Calculated properties

According to HSEsol, Ti$_3$C$_2$As [P6$_3$/mmc] has a N(E) within ~0.4 eV of E$_F$ of 0.359 states/eV per atom. At the mBEEF level, vanadium at the Ta position (8-fold site) in intermetallic Ta$_4$Al$_3$ [P6/mmm] (1 in every 16 substituted) shows a N(E) within ~0.4 eV of E$_F$ of 0.753 states/eV per atom. According to r2SCAN+D3(BJ), neutral Mg$_{i}$ in magnesium cadmium tin oxide (MgCd$_2$SnO$_4$) [Amm2] (32-atom supercell) (remark: doubtful) has a total spin moment m$_s$ of the cell of 0.224 μ_B and a largest local spin magnetic moment μ$_{spin}$ of 0.017 μ_B. According to HSE06 hybrid DFT, Si$_{In}$ in rock salt InAs (doped with 25% silicon) has a N(E) within ~0.4 eV of E$_F$ of 0.300 states/eV per atom.